compound & symmetry & method & α_dir(589 nm) [per μm] \\
\hline
orthorhombic UKRbS₄ & Cmcm, no. 63 & r2SCAN+rVV10 shifted to the HSE06 gap & 24 \\